| Formula | Space group | System | Theory | Remark | Result |
|---|---|---|---|---|---|
| Ni1 Si1 Ta1 | R$\bar{3}$m, no. 166 | Zn$_{\mathrm{Si}}$, 1 of 8 replaced | r2SCAN+SOC | - | DOS near E$_F$ (about ±0.4 eV) 0.537 states/eV per atom |
| Pt3 Se4 | R$\bar{3}$m, no. 166 | - | DFT (LDA) | - | DOS near E$_F$ (about ±0.4 eV) 0.340 states/eV per atom |
| W2MoAl | P42/mmc | Cd substituting for Al, 1 in 8 | r2SCAN+SOC | - | DOS near E$_F$ (about ±0.4 eV) 0.381 states/eV per atom |
| S2 Sc6 Te3 | C2, no. 5 | - | vdW-DF-cx | - | DOS near E$_F$ (about ±0.4 eV) 0.658 states/eV per atom |
| Ir1 Ta1 | Pmma, no. 51 | - | HISS | - | DOS near E$_F$ (about ±0.4 eV) 0.564 states/eV per atom |
| Ca1 Cu2 O3 | Pmmn, no. 59 | Ta$_{\mathrm{Ca}}$, 1 of 8 replaced | r2SCAN+SOC | - | DOS near E$_F$ (about ±0.4 eV) 0.334 states/eV per atom |
| Se4 Ta3 | P6$_3$/m, no. 176 | - | SCAN+rVV10 | - | DOS near E$_F$ (about ±0.4 eV) 0.366 states/eV per atom |
| hexagonal Pd2Ge | P-62m | - | WC | - | DOS near E$_F$ (about ±0.4 eV) 0.245 states/eV per atom |
| Ge1 Ta1 Ti1 | P$\bar{6}$2m, no. 189 | - | DFT-r2SCAN | - | DOS near E$_F$ (about ±0.4 eV) 0.737 states/eV per atom |
| Al1 C2 Nb4 Zn1 | P$\bar{6}$m2, no. 187 | W$_{\mathrm{Nb}}$ (site 1 of 2), 1 of 16 replaced | DFT-r2SCAN | - | DOS near E$_F$ (about ±0.4 eV) 0.438 states/eV per atom |
| Ni7 Sn1 | Fm$\bar{3}$m, no. 225 | N$_{\mathrm{i}}^{0}$, supercell size: 32 atoms | DFT-r2SCAN | - | DOS near E$_F$ (about ±0.4 eV) 0.956 states/eV per atom; spin polarisation of the electronic states near the Fermi level -52.37 %; total spin moment m$_s$ of the cell 10.68 μB; maximum spin magnetic moment on a single atom 0.885 μB |
| As4 Rh6 Sr1 | P$\bar{6}$m2, no. 187 | Si$_{\mathrm{As}}$ (9-fold site), 1 of 12 replaced | DFT-r2SCAN | - | DOS near E$_F$ (about ±0.4 eV) 0.447 states/eV per atom |
| Y3PdAuAgIn3 | P3 | neutral Y-on-In antisite, 27-atom cell | DFT-HSE06 | - | DOS near E$_F$ (about ±0.4 eV) 0.400 states/eV per atom |
| Al1 Cu3 Te4 | I$\bar{4}$2m, no. 121 | V$_{\mathrm{Cu}}^{0}$ (site 1 of 2), supercell size: 32 atoms | DFT-PBEsol | - | DOS near E$_F$ (about ±0.4 eV) 0.587 states/eV per atom |
| S8 Zr5 | R$\bar{3}$m, no. 166 | - | DFT-PBEsol | doubtful | DOS near E$_F$ (about ±0.4 eV) 0.417 states/eV per atom |
| In1 Sb2 Se4 | C2/m, no. 12 | - | MS1 | - | DOS near E$_F$ (about ±0.4 eV) 0.372 states/eV per atom |
| In2 Ti9 Zn1 | P4/mmm, no. 123 | V$_{\mathrm{In}}^{0}$, supercell size: 24 atoms | DFT-r2SCAN | - | DOS near E$_F$ (about ±0.4 eV) 1.320 states/eV per atom |
| Al2 Hf1 Mg1 | P4/mmm, no. 123 | V$_{\mathrm{Mg}}^{0}$, supercell size: 32 atoms | DFT-PBEsol | - | DOS near E$_F$ (about ±0.4 eV) 0.339 states/eV per atom |
| δ-AuSn | - | Na$_{\mathrm{Sn}}$, 1 of 16 replaced | DFT-HSE06 | - | DOS near E$_F$ (about ±0.4 eV) 0.295 states/eV per atom |
| Sn7 Ti10 | P$\bar{3}$1m, no. 162 | Zr$_{\mathrm{Ti}}$ (14-fold site), 1 of 20 replaced | DFT-PBEsol | - | DOS near E$_F$ (about ±0.4 eV) 0.880 states/eV per atom |
| Mg3Zn8Al | R3m | - | r2SCAN+D4 | - | DOS near E$_F$ (about ±0.4 eV) 0.274 states/eV per atom |
| Co1 Ta2 V3 | R$\bar{3}$m, no. 166 | Nb$_{\mathrm{V}}$, 1 of 12 replaced | DFT-r2SCAN | - | DOS near E$_F$ (about ±0.4 eV) 1.031 states/eV per atom |
| MnCo2Al | Fm-3m | Cu substituting for Co, 12.5% Cu | DFT-PBEsol | - | DOS near E$_F$ (about ±0.4 eV) 0.585 states/eV per atom; spin polarisation of the electronic states near the Fermi level 50.44 %; total spin moment m$_s$ of the cell 16.69 μB; maximum spin magnetic moment on a single atom 2.711 μB |
| YCoAl5 | P4/mmm | Cd substituting for Al (12-fold site), 1 in 20 | DFT-HSE06 | doubtful: the k-mesh, or the interpolation on it, may be too coarse | DOS near E$_F$ (about ±0.4 eV) 0.222 states/eV per atom |